At the r²SCAN level, Ag4 La1 Zn8 [#139] shows an average volume of lanthanum atoms by Bader partitioning of 22.9 Å3, an average volume of silver atoms by Bader partitioning of 18.7 Å3 and an average volume of zinc atoms by Bader partitioning of 15.9 Å3. At the r²SCAN level, Nb2Co3Ga2 [R3m] shows an average volume of niobium atoms by Bader partitioning of 14.0 Å3, an average volume of cobalt atoms by Bader partitioning of 13.6 Å3 and an average volume of gallium atoms by Bader partitioning of 14.5 Å3. According to r²SCAN, Ag2 Al1 Mg3 [#123] has an average volume of magnesium atoms by Bader partitioning of 6.3 Å3, an average volume of silver atoms by Bader partitioning of 30.1 Å3 and an average volume of aluminum atoms by Bader partitioning of 30.9 Å3. According to r²SCAN, Ba2 Rh4 Si5 [#63] has an average volume of barium atoms by Bader partitioning of 23.9 Å3, an average volume of rhodium atoms by Bader partitioning of 20.2 Å3 and an average volume of silicon atoms by Bader partitioning of 15.9 Å3. According to r²SCAN, Ag1 Au1 Pd1 Y1 [#216] has an average volume of yttrium atoms by Bader partitioning of 14.1 Å3, an average volume of palladium atoms by Bader partitioning of 21.1 Å3, an average volume of silver atoms by Bader partitioning of 18.6 Å3 and an average volume of gold atoms by Bader partitioning of 23.7 Å3. According to r²SCAN, Cu4 Ni1 Zn3 [#12] has an average volume of nickel atoms by Bader partitioning of 12.1 Å3, an average volume of copper atoms by Bader partitioning of 12.0 Å3 and an average volume of zinc atoms by Bader partitioning of 12.0 Å3. According to r²SCAN, Cs2 F8 Pa1 Rb1 [#119] has an average volume of cesium atoms by Bader partitioning of 35.0 Å3, an average volume of rubidium atoms by Bader partitioning of 26.9 Å3, an average volume of protactinium atoms by Bader partitioning of 14.9 Å3 and an average volume of fluorine atoms by Bader partitioning of 16.0 Å3. At the r²SCAN level, Au2 In3 Mg3 Rh1 [#189] shows an average volume of magnesium atoms by Bader partitioning of 6.5 Å3, an average volume of rhodium atoms by Bader partitioning of 24.1 Å3, an average volume of gold atoms by Bader partitioning of 31.6 Å3 and an average volume of indium atoms by Bader partitioning of 22.4 Å3. At the r²SCAN level, Ir2ZnSi [Fm-3m] shows an average volume of iridium atoms by Bader partitioning of 17.3 Å3, an average volume of zinc atoms by Bader partitioning of 8.8 Å3 and an average volume of silicon atoms by Bader partitioning of 9.0 Å3. At the r²SCAN level, Pb2 Y1 [#63] shows an average volume of yttrium atoms by Bader partitioning of 18.3 Å3 and an average volume of lead atoms by Bader partitioning of 33.7 Å3. At the r²SCAN level, Ga2 Ge3 Y3 [#108] shows an average volume of yttrium atoms by Bader partitioning of 16.1 Å3, an average volume of gallium atoms by Bader partitioning of 21.1 Å3 and an average volume of germanium atoms by Bader partitioning of 26.2 Å3. According to r²SCAN, RbCuH2F8 [C2/m] has an average volume of rubidium atoms by Bader partitioning of 26.4 Å3, an average volume of copper atoms by Bader partitioning of 5.8 Å3, an average volume of hydrogen atoms by Bader partitioning of 1.0 Å3 and an average volume of fluorine atoms by Bader partitioning of 15.4 Å3.